Simulation summary

At the rev-vdW-DF2//r2SCAN+rVV10 level, the reaction Al* + 3 F* + Hacac(g) → Al vacancy + AlF2(acac)(g) + HF(g) at a top Al atom (originally bonded to 5 F) on (11-20) facet of α-AlF3 (simulation cell with a 1.39 nm² cross-section parallel to the surface) (remark: r2SCAN+rVV10 missed its lab check on which materials etch) shows an overall reaction energy per atom removed of 2.48 eV.